First-principles data

Calculations on the etch step (*O)2SiF2 + HCl(g) → (*O)SiClF2 + *OH (HCl breaking the Si-O back bond; once the site has reacted with 1 HF) on α-cristobalite SiO2(101) with 4.9 NH2 per nm² (1.63 nm² cell) with HSE06-D3(BJ)//r2SCAN+rVV10 with a ωB97M-V cluster correction (remark: not checked against measurements; a proton is already shared or passed in the adsorbed state; the surface is metastable, as it has a lower form) yield a reactant adsorption energy (negative if bound) of -0.55 eV.